DFT results

compound; system; method; remark; shortest Hf–O bond [Å]; maximum Hf–O bond length [Å]; length of the Hf-O bond to the adsorbed species [Å]
hydroxyl-covered m-HfO2(-111) with terminal OH at 2.3/nm², bridging OH at 2.3/nm² and H2O at 2.3/nm²; "surface Hf atom (bonded to 6 O, and to O of the adsorbate; 2.0 Å below the adsorbate-free surface's top heavy atom) beside intact adsorbed acetylacetone (enol), coverage = 0.76/nm2"; r2SCAN+rVV10; at best metastable, as a reacted form is lower; 2.04; 2.22; 2.24